ZnInGaSe2S2 [C2] by r2SCAN meta-GGA (remark: signs depend on the cell's orientation) → piezoelectric strain coefficient (d14) -1.9 pC/N, piezoelectric strain coefficient (d16) -5.1 pC/N, piezoelectric strain coefficient (d21) -3.4 pC/N, piezoelectric strain coefficient (d22) 0.0 pC/N, piezoelectric strain coefficient (d23) 3.1 pC/N, piezoelectric strain coefficient (d25) -3.4 pC/N